Simulation summary

We ran r2SCAN on NiGaO3 in P6_3/mmc and found that its lowest zone-centre optic mode frequency (negative when imaginary) is 79.87 1/cm. We ran HSE06 on CaZrTiPt2 in I-4m2 and found that its lowest zone-centre optic mode frequency (negative when imaginary) is 99.61 1/cm.